Simulation summary

## ScRh3Si2 in Imma
DFT-r2SCAN results
mean interband ε2 from 800 to 2500 nm: 35

## tetragonal Sc₂Ni₂Zn in P4/mbm, No. 127
DFT-r2SCAN results
volume: 15.8 Å³/atom

## rhombohedral Zr₃PdZn₈ in R3m, No. 160
DFT-r2SCAN results
shear modulus: 60.7 GPa
Young's modulus: 156 GPa
Poisson ratio: 0.28
density: 7.91 g/cm³
hydrostatic bulk modulus: 121 GPa
universal anisotropy index: 0.04

## Cu2CdGeSe4 in Pc
DFT-r2SCAN results
elastic constant (C44): 22.9 GPa
elastic constant (C55): 20.6 GPa
elastic constant (C66): 20.5 GPa
elastic constant (C15): -0.3 GPa
elastic constant (C25): -0.2 GPa
elastic constant (C35): 1.1 GPa

## HfTi5In6 in Immm
DFT-r2SCAN results
calculated band gap: 0.00 eV

## tetragonal CoNi₂AuN in P4/mmm, No. 123
DFT-r2SCAN results
states at the Fermi level: 0.50 per eV per atom

## Pt3AlO8 in R-3m
r2SCAN+rVV10 results
elastic constant (C11): 345 GPa
elastic constant (C12): 105 GPa
elastic constant (C13): 35.2 GPa
elastic constant (C33): 56.3 GPa
elastic constant (C44): 15.7 GPa
elastic constant (C14): 5.9 GPa

## orthorhombic V₃Cr₃Mn₂ in Pmmm, No. 47
DFT-r2SCAN results
unscreened plasma energy of free electrons: 4.16 eV
least unscreened plasma energy over polarisations: 3.80 eV
lowest plasmon: 9.99 eV
sunlight absorbed by an opaque piece: 45 %
daylight through a 10 nm film: 18 %
width of hyperbolic range: 0.00 eV

## triclinic C₄H₁₃GaN₂ in P1̄, No. 2
r2SCAN+rVV10 results
electron mass (at 18° from [110]): 0.65 m_e
electron mass (at 18° from the normal to the ab plane): 0.72 m_e
electron mass (at 22° from [1−1−1]): 0.78 m_e

## Y4Co16B3C in P-6m2
DFT-r2SCAN results
nearest neighbours (Co–C): 1.98 Å
nearest neighbours (Co–B): 2.01 Å
nearest neighbours (Co–Co): 2.40 Å
nearest neighbours (Y–Co): 2.86 Å

## orthorhombic (NH₄)₂BeF₄ in Pnma, No. 62
r2SCAN+rVV10 results
field gradient Vzz (Be): -0.08 ×10²¹ V/m²
field gradient's asymmetry (Be): 0.84
quadrupole coupling size (Be): 0.103 MHz
highest NQR line (Be): 0.057 MHz

## AgPdF4 in C2/m
DFT-r2SCAN results
shear modulus: 12.3 GPa
Young's modulus: 34.7 GPa
Poisson ratio: 0.42
density: 5.45 g/cm³
hydrostatic bulk modulus: 63.9 GPa
universal anisotropy index: 13